First-principles data

At the EAM (force field) level, AuFe₂Zr₃ (space group P4/mmm) shows a volume of 17.6 Å³ per atom.
According to vdW-DF-cx, fluorine at the oxygen position (F_O) (3-fold site) in Cu₂SrO₃ (space group Cmmm) (with 8.33% fluorine) has a density of states within about 0.4 eV of the Fermi level of 0.308 states/eV per atom.
According to SOGGA11, a neutral vacant rubidium site (Va_Rb) in Ca₂KRbSb₂ (space group P4mm) (24-atom supercell) (remark: doubtful) has a net spin moment of the cell of 0.005 μB and a largest spin moment on one atom of 0.000 μB.
According to PET-OMat-S+D3(BJ) (machine-learned potential), carbon at the phosphorus position (C_P) in copper selenophosphate (space group Pmn2₁) (on 1 of 4 sublattice sites) has a substitution energy of 2.30 eV.
According to mBEEF, rubidium triiodide (010) (space group Pnma) (13.1 Å thick) (remark: doubtful: it includes the strain energy of another functional's geometry) has a surface energy of 0.06 J/m².
According to HSE06+D3(BJ), a nanosheet of HgCa₂Br₆ (space group C2/m) (1-layer slab) has an ionization energy of 7.91 eV.
According to N12, CuPdSr₃ (space group P2₁/m) (remark: doubtful: it includes the strain energy of another functional's geometry) has a formation energy of -0.13 eV per atom.
At the DFT (PBEsol) level, Cu₂Ti (010) (space group Cmcm) (11.3 Å thick) shows a density of states within about 0.4 eV of the Fermi level of 0.676 states/eV per atom.
According to N12, AgTi₃Te₆ (112̄0) (space group R3̄) (9.8 Å thick) (remark: doubtful: it includes the strain energy of another functional's geometry) has a surface energy of 0.36 J/m².
At the DFT (r2SCAN) level, a neutral native gold interstitial (Auᵢ) in Au₂Sr₂Ge₃ (space group P2₁/m) (pure-element reservoirs, 28-atom supercell) shows a formation energy of 0.86 eV.
According to DFT (PBEsol), hcp Co (space group P63/mmc) (remark: doubtful) has a net spin moment of the cell of 57.3 μB.
At the hybrid DFT (HSE06) level, a neutral gold-on-yttrium antisite defect (Au_Y) in Al₄AuPt₃Y₂ (space group P4̄m2) (pure-element reservoirs, 30-atom supercell) (remark: doubtful: it includes the strain energy of another functional's geometry) shows a formation energy of 3.31 eV.
At the hybrid DFT (HSE06) level, a neutral silicon-on-indium antisite defect (Si_In) in InZr₄SiC₂ (space group P6̄m2) (32-atom supercell) shows a density of states within about 0.4 eV of the Fermi level of 0.290 states/eV per atom.
At the DFT-LDA level, a neutral Al-on-Y antisite in Y3AlO (space group Pm-3m) (40-atom cell, from the pure elements) (remark: doubtful: it includes the strain energy of another functional's geometry) shows a formation energy of 2.05 eV.
According to PET-OMat-S (machine-learned potential), Co₂Y₂Mg₃ (100) (space group Cmmm) (9.3 Å thick) has a surface energy of 1.07 J/m².
According to SOGGA, aluminum at the iron position (Al_Fe) (next to 8 Fe) in Ni₂PtFe₉ (space group P4/mmm) (on 1 of 18 sublattice sites) (remark: doubtful: it includes the strain energy of another functional's geometry) has a substitution energy of -0.94 eV.
According to DFT (PBEsol), a neutral tin-on-tellurium antisite defect (Sn_Te) (next to 2 Mg, 3 Pb and 1 Sn) in Sn₂Pb₃MgTe₆ (space group P1̄) (pure-element reservoirs, 36-atom supercell) has a formation energy of 1.97 eV.
At the DFT (PBEsol) level, a neutral vacant titanium site (Va_Ti) (site 1 of 2) in NbTi₂Cr₂N₅ (space group I4mm) (50-atom supercell) (remark: not the ground state; doubtful) shows a net spin moment of the cell of 20.12 μB.
At the hybrid DFT (HSE06) level, strontium metasilicate (010) (space group Pna2₁) (11.3 Å thick) shows an ionization energy of 6.51 eV.
At the DFT (r2SCAN) level, a neutral vacant chlorine site (Va_Cl) in AcKCl₄ (space group P4/mmm) (pure-element reservoirs, 24-atom supercell) shows a formation energy of 4.72 eV.
At the DFT (PBEsol) level, Hg₄SeTe₃ (space group Pmn2₁) shows a lattice constant a of 9.061 Å, a lattice constant b of 7.849 Å and a lattice constant c of 7.432 Å.
According to HISS, a (010) thin film of Ru₂LaB₂ (around 9 Å in thickness) has a work function of 3.97 eV.
According to HSE12, CoSi (space group R-3m) has a calculated band gap of 0.00 eV.
At the DFT (PBEsol) level, oxygen at the nitrogen position (O_N) (next to 6 In) in GaIn₆N₇ (space group R3̄) (with 7.14% oxygen) shows a density of states within about 0.4 eV of the Fermi level of 0.064 states/eV per atom.
According to DFT (r2SCAN), lithium at the gallium position (Li_Ga) in Ga₃Pd₄Ge (space group R3) (on 1 of 12 sublattice sites) has a substitution energy of -0.58 eV.
According to DFT (PBEsol), Mn₄HfAs₂ (100) (space group P4₂/mnm) (6.9 Å thick) (remark: doubtful) has a magnetic moment of 0.67 μB per atom.
According to hybrid DFT (HSE06), antimony at the bismuth position (Sb_Bi) in Bi₂CaO₄ (space group C2/m) (on 1 of 8 sublattice sites) (remark: doubtful: it includes the strain energy of another functional's geometry) has a substitution energy of -0.47 eV.
According to hybrid DFT (HSE06), a neutral native aluminum interstitial (Alᵢ) in AlNb₄C₂As (space group P6̄m2) (pure-element reservoirs, 32-atom supercell) (remark: doubtful: it includes the strain energy of another functional's geometry) has a formation energy of 1.06 eV.
At the DFT (r2SCAN) level, lead at the manganese position (Pb_Mn) in lutetium manganite (space group Pnma) (with 12.5% lead) shows a net spin moment of the cell of 27 μB and a largest spin moment on one atom of 3.473 μB.
According to r²SCAN+D3(BJ)-ATM, Al substituting for Zn in Sr2ZnO2I2 (space group C2/m) (1 in 6) has a calculated widest gap near the Fermi level of 1.784 eV and a calculated gap between filled and empty levels of 1.147 eV.
According to PET-MAD-S 1.6 (machine-learned potential), a neutral vacant platinum site (Va_Pt) (site 1 of 4) in Cu₂Pt₉Mo (space group P4/mmm) (pure-element reservoirs, 48-atom supercell) has a formation energy of 1.36 eV.
According to DFT (r2SCAN), a neutral Ta vacancy in TaSn3S2Se6 (space group P3m1) (48-atom cell, from the pure elements) (remark: doubtful: it includes the strain energy of another functional's geometry) has a formation energy of 2.73 eV.